Calculated properties

The (10-10) surface of NiCu2Zn3 (P-3m1) (3.5 Å film) was studied in DFT-r2SCAN, where its γ<sub>surf</sub> equals 1.53 J/m². NaFeP (101) (P4/nmm) (9.8 Å thick film) was studied in DFT-HSE06 (remark: doubtful: it includes the strain energy of another functional's geometry), where its γ<sub>surf</sub> equals -0.50 J/m². Within PET-MAD-S 1.6 (machine-learned potential), CaAg<sub>2</sub>Zn<sub>2</sub> (100) (I4/mmm) (8.2 Å thick film) is found to have a γ<sub>surf</sub> of 0.84 J/m². CsMoTeO<sub>6</sub> (11-20) (P312) (8.0 Å thick film) was studied in DFT-HSE06 (remark: doubtful: it includes the strain energy of another functional's geometry), where its γ<sub>surf</sub> equals 0.20 J/m². Y<sub>3</sub>FeAg (010) (P2<sub>1</sub>/m) (7.6 Å thick film) was studied in DFT-HSE06 (remark: doubtful: it includes the strain energy of another functional's geometry), where its γ<sub>surf</sub> equals 0.94 J/m². Within DFT-HSE06, Ir<sub>3</sub>Ge (101) (I4/mcm) (4.4 Å thick film) (remark: doubtful: it includes the strain energy of another functional's geometry) is found to have a γ<sub>surf</sub> of 2.20 J/m². ScZr<sub>4</sub>Ru<sub>5</sub> (110) (P4/mmm) (9.1 Å thick film) was studied in PET-MAD-S 1.6 (machine-learned potential), where its γ<sub>surf</sub> equals 2.40 J/m². SrIr<sub>2</sub>Si<sub>2</sub> (100) (P4/nmm) (8.3 Å thick film) was studied in DFT-r2SCAN, where its γ<sub>surf</sub> equals 1.40 J/m². Within DFT-r2SCAN, Pt<sub>5</sub>Al (010) (Cmmm) (11.7 Å thick film) is found to have a γ<sub>surf</sub> of 1.83 J/m². Within DFT-HSE06, the (11-20) surface of CsLuTe2 (R-3m) (6.6 Å film) is found to have a γ<sub>surf</sub> of 0.42 J/m². Within WC, Zr<sub>2</sub>TaRh (110) (P4/mmm) (9.3 Å thick film) (remark: doubtful: it includes the strain energy of another functional's geometry) is found to have a γ<sub>surf</sub> of 1.98 J/m². The (10-10) surface of Y3RhPd2Sn3 (P-62m) (13.0 Å film) was studied in r2SCAN+SOC (remark: doubtful: it includes the strain energy of another functional's geometry), where its γ<sub>surf</sub> equals 1.36 J/m².